{"compound": "Cd3Zn2STe4", "space_group": "Imm2", "method": "Stillinger-Weber (force field)", "lowest q = 0 optical phonon frequency ν_opt (minus sign if imaginary) [cm^-1]": 43.02}
{"compound": "MoMnFeAl", "space_group": "P4mm", "method": "HSE", "Debye temperature from elastic constants [K]": 638.8}
{"compound": "8H-zinc sulfide", "space_group": "P6_3mc, #186", "method": "GGA-PBEsol", "lowest q = 0 optical phonon frequency ν_opt (minus sign if imaginary) [cm^-1]": 33.22}
{"compound": "MgCd6Te7", "space_group": "R3m, #160", "method": "GGA-PBEsol", "cell volume per atom [Å³ per atom]": 34.1}